Computed values

* K2Sn2CS in P3m1, [1-100]–[0001] shear strain: +4.5%: DFT (PBE) average nearest-neighbour interatomic distance 2.673 angstrom, minimum first-shell distance around C 2.281 angstrom, longest C–X distance (X = first-shell neighbor) 2.284 angstrom
* AsCl5 in P21/c: r2SCAN+D3(BJ) (remark: without LO-TO splitting) highest-frequency Γ mode without LO–TO splitting 418 cm⁻¹
* Si6GeSn5 in Cm: PET-OMat-S (machine-learned potential) G_H 27.73 GPa, Hill-averaged Young's modulus 69.49 GPa, polycrystalline Poisson's ratio ν (Hill average) 0.253, hardness (Vickers, empirical estimate) 4.187 GPa, longitudinal wave velocity of the polycrystalline aggregate 4.569 km s⁻¹, isotropic aggregate V_S 2.626 km s⁻¹
* TiPtSe2Te2 in P-3m1, at 4 GPa: r2SCAN+rVV10 mean density of states in a window of roughly ±0.2 eV centred on E_F 0.472 states/eV per atom, near-E_F spin polarization 59.49 %, largest atomic spin magnetic moment 0.357 μB